At the r2SCAN+rVV10 level, the reaction O-H* + Ru(EtCp)(dmpd) → O-Ru(dmpd)* + EtCpH (first ligand exchange; dmpd = 2,4-dimethylpentadienyl) on hydroxylated α-cristobalite SiO2(101) with 4.9 single silanols per nm² (slab model with a 1.63 nm² lateral cell) (remark: this method missed its lab check on barriers) shows an activation barrier from the adsorbed state of 1.77 eV, an apparent activation energy (TS relative to the separated reactants) of 0.67 eV, a reverse barrier from the adsorbed products of 0.81 eV and an overall activation energy, largest rise from any state to a later one, with desorption included of 2.72 eV.

According to r2SCAN on HSE06 geometries, Si replacing Hf in ordered Hf0.5Zr0.5O2 (Pc) (polar orthorhombic phase, Hf and Zr in alternate (001) planes, charge +1, spin 1/2, about C1 symmetry, nucleus: Si with 4 O at 1.62 to 1.70 Å and 1 Zr at 2.94 Å, part of the defect, 3.3 Å from the atom with the most spin) has a N↑ − N↓ in the atom's Voronoi cell of -0.001 electrons.

At the r2SCAN ΔSCF on r2SCAN+rVV10 geometries level, an F atom (bonded to C; one of 3 alike) of intact adsorbed CF3COOH on bare Si(100), with buckled dimers (p(2×2)) (coverage 0.85 per nm²) (remark: not checked against measurements; at best metastable, as a reacted form is lower) shows a F 1s binding energy shift relative to F bonded to C in gas-phase CF3COOH of -1.79 eV, a F 1s binding-energy shift excluding final-state relaxation, relative to F bound to C in gaseous CF3COOH of -0.24 eV and an electronic relaxation part of the fluorine 1s XPS shift, referenced to F attached to C in CF3COOH vapour of -1.55 eV.

According to r2SCAN ΔSCF, Ge on N's site in wurtzite GaN (P63mc) (charge -1, atom: N with 4 Ga at 1.91 to 1.97 Å, 3.3 Å from the defect) (remark: such values missed their lab check) has a N 1s core-level binding energy shift from the defect-free crystal of -0.58 eV, a N 1s initial-state CLS vs. defect-free bulk of -0.53 eV and a core-hole screening component of the nitrogen 1s XPS chemical shift vs. the defect-free crystal of -0.05 eV.

According to r²SCAN, a Zn atom (bonded to 5 O at 1.96 to 2.32 Å) in amorphous indium zinc oxide with an atomic In:Zn ratio of 1:3 (quenched, defect-free, sample ID 4) (remark: such values missed their lab check; a learned potential made the glass) has a ⁶⁷Zn quadrupolar coupling constant C_Q of -23.0 MHz and an asymmetry parameter η of the electric field gradient tensor of 0.63.

At the HSE06 level, S replacing O in monoclinic gallium sesquioxide (lowest-energy configuration for each charge state) (remark: not checked against measurements) shows a P_min (q = 0), lowest principal value of the elastic dipole tensor Pij (P > 0 for expansion) of 9.6 eV, a median of the three elastic dipole tensor eigenvalues for the defect with charge 0 (positive when the crystal tends to expand) of 12.2 eV and an elastic dipole tensor, max. principal value (q = 0, > 0 for expansion) of 17.4 eV.

At the HSE06 at r2SCAN's lattice level, N replacing O next to H at an interstitial site in indium gallium zinc oxide (P2/m) (Ga and Zn ordered in rows, charge 0, Cs symmetry, local vibrational mode: the highest of 3, mainly a stretch of N-H) shows an ω_harm of 3561 cm-1.

According to B2GP-PLYP-D3(BJ)//ωB97X-D3(BJ), the gas-phase dissociative ionization e⁻ + Ga(acac)2 → Ga(acac) + acac⁺ (rearranged) + 2 e⁻ (acac: acetylacetonato) (remark: not checked against measurements) has a thermochemical threshold Eth(0 K) of 10.39 eV.

According to HSE06 on r2SCAN+rVV10 geometries, t-phase (P42/nmc) ZrO2 containing 6.25 at.% Y on a cation basis and compensating V_O on 1.56% of the O sites, with Y successively filling adjacent cation planes parallel to (001) of the polar phase (Zr30Y2O63 supercell, cell shape and volume relaxed to zero stress) (remark: not checked against measurements) has a calculated band-gap energy (counting any defect levels) of 5.57 eV.

According to HSE06, Zr-doped polar orthorhombic (Pca2_1) HfO2 with Zr on 50% of cation sites, the dopants filling adjacent cation planes normal to the polar phase's c axis in turn (σ = 0, Hf16Zr16O64 simulation cell, monodomain, direction 1 = longest axis, direction 3 = +P defined from the fluorite structure) (remark: not checked against measurements) has a C11 of 370 GPa, a C22 of 415 GPa, a C33 of 407 GPa, a C23 of 133 GPa, a C13 of 105 GPa and a C12 of 141 GPa.

At the harmonic transition-state theory on rev-vdW-DF2 level, the loss of one N(CH3)2 ligand from Al(N(CH3)2)2(acac)* to form Al(N(CH3)2)(acac)* and N(CH3)2* on the Al/Ir termination of IrAl(110) (acac: acetylacetonate) (remark: this method missed its lab check on barriers) shows a log10(kf/s⁻¹) at 200 °C of 6.2, a log10(kf/s⁻¹) at 300 °C of 7.5, a log10(kf/s⁻¹) at 400 °C of 8.4, a log10 of the reverse rate constant in s⁻¹ at 300 °C, per site at unit coverages of 2.2 and a log10 of the fraction of gas-phase collisions with the surface that lead to reaction at 300 °C of 0.0.

At the LDA on r2SCAN+rVV10 geometries level, paired Sc_Al and O_N substituents at the 180° DW on (10-10) in wz-AlN (IDB* inversion domain boundary, zigzag, net defect charge +1e, x, y, z = (0.333, 0.667, 0) and (0.333, 0.667, -0.5) in the nonpolar parent phase, one defect in every 93 Å² of boundary) (remark: not checked against measurements; uncorrected for its images' field, which can attract the wall) shows a binding energy between defect and domain wall, Eb > 0 for attraction of 0.051 eV and an unsigned energy difference of the defect between the two domains of 0.268 eV.

According to r2SCAN with HSE06 band edges, interstitial Ni in monoclinic ZrO2 (P21/c) (remark: a lower state may be missing) has a zero-phonon energy for hole capture at a centre of charge +1 of 2.80 eV, a reorganization energy for hole capture by the q = +1 defect of 1.10 eV, an average vibrational quantum for hole capture by a center of charge +1 of 63 meV, a lower bound to the Huang-Rhys S factor for hole capture at a centre in charge state +1 of 17.6, a ΔEb (classical, nonradiative hole capture, q = +1) of 0.66 eV and a 300 K emission peak width (FWHM) for capture of a VBM hole by the +1 charge state of 0.68 eV.

At the ωB97M-V/SMD//B3LYP-D4 with no outer waters level, aqueous [Ga(NO3)(OH)(H2O)4]⁺ (octahedral, singlet, ligand bound by 1 O; ligand, in any protonation state: nitrate) shows a Wiberg bond order between gallium and the coordinating oxygen of the ligand of 0.39, a gallium–hydroxo Wiberg bond order (WBO) of 0.68, a smallest Wiberg bond order among the Ga–OH2 bonds of 0.35 and a maximum Ga–OH₂ Wiberg bond index of 0.37.

According to r2SCAN+rVV10, single-layer GeSe with the SnS-type structure (zigzag strain: +4%, armchair axis: fixed, ions relaxed, initial structure: polar) (remark: not checked against measurements) has a smallest Ge-Se separation for Ge atoms having 5 neighbors of 2.51 angstrom and a distance from 5-coordinate Ge to its farthest Se neighbor of 3.51 angstrom.

At the PBE0-D3(BJ)//ωB97X-D3(BJ) level, gaseous HfF4(SMe2) (name: (dimethyl sulfide)tetrafluorohafnium) (remark: not checked against measurements) shows a vertical ionization energy of 10.15 eV, an adiabatic ionisation potential (AIP) for forming the cation as weakly bound fragments of 8.92 eV, an adiabatic electron affinity (optimised anion fragmented but still loosely held together) of 0.63 eV and an anion vertical detachment energy (anion consists of loosely bound fragments) of 4.42 eV.

According to HSE06, interstitial H near the interface of SiO2 on Si(001) (model 2) (1.9 Å into the Si from interface 2, bonded to 2 Si at charge +1, bonded to 1 Si at charge -1) (remark: one site in one model; this method missed its lab check) has a defect level (+1/0) above EV of silicon of 0.61 eV, a trap level depth Ec − Et for the +1/0 transition, relative to Ec of silicon of 0.52 eV, a +1/0 trap level above the valence band edge of amorphous SiO2 of 4.34 eV, a trap level (+1/0) below EC of a-SiO2 of 3.13 eV, a defect level (0/-1) above EV of silicon of 0.82 eV and a trap level depth Ec − Et for the 0/-1 transition, relative to Ec of silicon of 0.31 eV.

According to r2SCAN+rVV10, the reaction Ru(chd)(CO)3 → Ru(chd)(CO)3* (between the inhibitors; Ru(chd)(CO)3 = tricarbonyl(1,3-cyclohexadiene)ruthenium) at a full inhibitor layer of ethanol (bound by EtOH → C2H5O* + ½ H2; 5.7 per nm²), less one molecule per cell, on bare Ru(0001) slab (1.57 nm² of surface per supercell) (remark: not checked against measurements; other bonds change too) has an energy of the adsorbed products relative to the separated reactants of -2.92 eV.

According to RPBE, D03 Cu3Al (remark: not checked against measurements; the lattice has imaginary phonons at 295 K in one or more functionals) has a G/A (ballistic) across (001) of 1.01 ×10¹⁵ S/m², a G/A (ballistic) across (110) of 0.991 ×10¹⁵ S/m², a G/A (ballistic) across (111) of 1.05 ×10¹⁵ S/m² and a mean ballistic G/A, averaged over all planes of 1.02 ×10¹⁵ S/m².

According to r²SCAN, Sb replacing Si in 3C-carborundum has a net atomic charge of Sb from Bader analysis, defect charge state +1 of 1.76 e.

According to HSE06 (relaxed in HSE06) + transition-state theory with r2SCAN prefactors, missing oxygen atom in amorphous In-Ga-Zn oxide with In, Ga and Zn in the atomic ratio 2:3:1 (structure 8, 174 atoms per cell) (remark: a learned potential made the glass; not checked against measurements; the highest saddle's energy is only estimated; corrected for the glass's own relaxation) has a log10 diffusion coefficient (cm²/s) of the defect with charge +2 at T = 100 °C of -17.7, a log10 diffusion coefficient (cm²/s) of the defect with charge +2 at T = 200 °C of -14.3, a log10 diffusion coefficient (cm²/s) of the defect with charge +2 at T = 300 °C of -12.1 and a log10 diffusion coefficient (cm²/s) of the defect with charge +2 at T = 400 °C of -10.5.

According to LAK + Boltzmann transport with a constant mean free path, LiIrIn2 (Fm-3m) (r2SCAN structure) (remark: the same calculation in r2SCAN missed its lab check) has a weak-field ordinary Hall coefficient at 295 K of 0.707 ×10⁻¹⁰ m³/C.

According to PBE0-D3(BJ)//ωB97X-D3(BJ), the electron-attachment-induced fragmentation of vapor-phase WSCl3 into WSCl2⁻ and neutral Cl (remark: not checked against measurements; a ground state's spin is unsure) has a thermochemical threshold Eth(0 K) of 1.92 eV.

At the scalar-relativistic CCSD(T) level, the Mg–P pair (neutral atoms, isolated) (energies in the center-of-mass system, collision at zero impact parameter, lowest state found) (remark: not checked against measurements) shows an internuclear separation at closest approach for E = 3 eV of 1.743 angstrom, an internuclear separation at closest approach for E = 10 eV of 1.475 angstrom, an internuclear separation at closest approach for E = 30 eV of 1.137 angstrom, an internuclear separation at closest approach for E = 100 eV of 0.817 angstrom, an internuclear separation at closest approach for E = 300 eV of 0.597 angstrom and an internuclear separation at closest approach for E = 1000 eV of 0.377 angstrom.